Calculated properties

trigonal Zn₄CdMgO₆ in P3m1 / SevenNet-0 (machine-learned potential) / bulk modulus B0 119 GPa
rhombohedral SnCdMgGeO₆ in R3 / DFT-PBEsol / bulk modulus B0 178 GPa
BeGePAs in R3m / PET-OMat-S (machine-learned potential) / bulk modulus B0 72 GPa
monoclinic Ga₃InPSb₃ in Pm / MACE-MPA-0 (machine-learned potential) / bulk modulus B0 49 GPa
monoclinic Ag₃Ni₂ in C2/m / EAM (force field) / bulk modulus B0 113 GPa
monoclinic Al₄GaInB₂P₈ in Pm / GFN1-xTB (tight binding) / bulk modulus B0 82 GPa
monoclinic Cu₂NiPt in C2/m / EAM (force field) / bulk modulus B0 179 GPa
orthorhombic Sc₃ZrB₂C₄ in Amm2 / PET-OMAD-S (machine-learned potential) / bulk modulus B0 151 GPa
monoclinic In₃AlSc₆N₁₀ in Pm / PET-MAD-S 1.6 (machine-learned potential) / bulk modulus B0 200 GPa
rhombohedral Al₃Pb₂SrGe₃H₃ in R3 / PET-MAD-S 1.6 (machine-learned potential) / bulk modulus B0 39 GPa
HfTiGe2Si2 in F222 / PET-OMat-S (machine-learned potential) / bulk modulus B0 121 GPa
rhombohedral AlInS₃ in R32 / PET-MAD-S 1.6+D3(BJ) (machine-learned potential) / bulk modulus B0 95 GPa
trigonal ordered CdSe₀.₅Te₀.₅ in P3m1 / Stillinger-Weber (force field) / bulk modulus B0 47 GPa
monoclinic ordered Si₀.₂₅Ge₀.₇₅O₂ in C2 / MACE-MPA-0 (machine-learned potential) / bulk modulus B0 18 GPa
rhombohedral Al₂GaInO₆ in R3 / MACE-MPA-0 (machine-learned potential) / bulk modulus B0 195 GPa
orthorhombic In₂Ga₆As₆BiP in Imm2 / PET-MAD-S 1.6 (machine-learned potential) / bulk modulus B0 59 GPa
monoclinic ordered InCl₀.₅I₀.₅ in C2/m / PET-OMat-S (machine-learned potential) / bulk modulus B0 10 GPa
monoclinic Ni₄PtFe₅ in P2/m / MACE-MPA-0 (machine-learned potential) / bulk modulus B0 184 GPa
orthorhombic ordered Hf₀.₂Ti₀.₈N in Immm / PET-MAD-S 1.6 (machine-learned potential) / bulk modulus B0 242 GPa
cubic ordered Ta₀.₅Nb₀.₅ in Pm3̄m / PET-OMAD-S (machine-learned potential) / bulk modulus B0 160 GPa
Ir2PdZnB2 in Cc / PET-MAD-S 1.6 (machine-learned potential) / bulk modulus B0 216 GPa
BaLa2ZrO6 in P21/c / DFT-PBEsol / bulk modulus B0 93 GPa
trigonal Ta₆CN₂ in P312 / MACE-MPA-0 (machine-learned potential) / bulk modulus B0 295 GPa
MgZnSn2O6 in R3 / DFT-PBE / bulk modulus B0 141 GPa